Task: estimate the r2SCAN+U result for CaNi₂TeO₆ in R3.
Answer: avg. Bader charge (Ca) 1.61 e, avg. Bader charge (Ni) 1.32 e, avg. Bader charge (Te) 3.38 e and avg. Bader charge (O) -1.27 e

Q: What does r²SCAN give for the barium carbide BaC₈ in Fddd?
A: The E_form is -0.11 eV/atom.